DFT results

HSE03 predicts that a sheet of InSbSeTe2 (remark: doubtful) has an ionization energy of 5.23 eV.
DFT (PBEsol) gives a sheet of Sn3Se4S2 (-1% uniaxial strain in its plane, at right angles to a shortest lattice vector) an ionization energy of 6.13 eV.
DFT (PBE) predicts that a 2D form of ZrPtS₂Se₂ (+1.6% biaxial strain in its plane) (remark: doubtful) has an ionization energy of 5.98 eV.
DFT (r2SCAN) predicts that a sheet of InS (-0.75% uniaxial strain in its plane, at right angles to a shortest lattice vector) has an ionization energy of 6.64 eV.
DFT (LDA) gives a 2D form of tin(II) oxide an ionization energy of 5.77 eV.
DFT (PBE) gives a 2D form of BiSb₃Se₄Te₂ an ionization energy of 5.51 eV.
r2SCAN+D3(BJ) gives a 2D form of ordered BiSbTe₁.₅Se₁.₅ an ionization energy of 5.50 eV.
rSCAN gives a 2D form of ordered MoS₀.₅Se₁.₅ (+0.75% biaxial strain in its plane) (remark: doubtful) an ionization energy of 5.95 eV.
PBE0@PBE gives a sheet of ZrSn2PtSe8 (+0.75% biaxial strain in its plane) an ionization energy of 6.58 eV.
hybrid DFT (HSE06) predicts that a sheet of BiSb3Te6 has an ionization energy of 5.44 eV.
DFT (PBE) gives a 2D form of stannic sulfide an ionization energy of 6.82 eV.
DFT (PBEsol) predicts that a 2D form of SnSSe (remark: doubtful) has an ionization energy of 5.88 eV.
DFT (PBE) gives a sheet of Ga4N3Cl3 (remark: doubtful) an ionization energy of 6.55 eV.
DFT (PBE) predicts that a 2D form of SnPt₂SSe₅ (+1% uniaxial strain in its plane, at right angles to a shortest lattice vector, other dimensions held) (remark: doubtful) has an ionization energy of 5.58 eV.
DFT (r2SCAN) predicts that a 2D form of BiSb₃Se₂Te₄ has an ionization energy of 5.23 eV.
DFT (PBEsol) gives a 2D form of PtAsF (+3% uniaxial strain in its plane, at right angles to a shortest lattice vector, other dimensions held) (remark: doubtful) an ionization energy of 6.00 eV.
DFT (PBE) predicts that a 2D form of potassium iodide has an ionization energy of 5.83 eV.
HSE03 predicts that a sheet of HfS2 has an ionization energy of 6.89 eV.
DFT (PBE) gives a 2D form of MoSSe (remark: doubtful) an ionization energy of 5.28 eV.
DFT (LDA) predicts that a 2D form of ordered GaSe₀.₅S₀.₅ (remark: doubtful) has an ionization energy of 6.33 eV.
HSE06@PBE gives a 2D form of germanium(II) telluride (-1% biaxial strain in its plane) an ionization energy of 4.21 eV.
DFT (PBE) predicts that a sheet of MoWSe4 has an ionization energy of 5.22 eV.
DFT (LDA) predicts that a 2D form of Sn₃BiSb₅Te₁₂ has an ionization energy of 5.24 eV.
DFT (PBEsol) gives a sheet of InGaSSe (+0.75% biaxial strain in its plane) an ionization energy of 5.85 eV.